DFT results

Task: estimate the HSE06 result for ruthenium at a substitutional site in diamond (C) (charge +1, spin 1/2, about D2d symmetry, nucleus: C with 4 C at 1.52 to 1.56 Å, 2.57 Å from the atom with the most spin, mean of 4 alike).
Answer: ¹³C isotropic hyperfine parameter a_iso 30.3 MHz, dipolar part of the ¹³C hyperfine interaction, (A∥ − A_iso)/2 3.98 MHz, ∫(ρ↑ − ρ↓) dV over the atom's Voronoi cell 0.028 electrons, N_s↑ − N_s↓ in the atom's PAW sphere 0.005 electrons and site-projected net spin of p character (PAW sphere) 0.018 electrons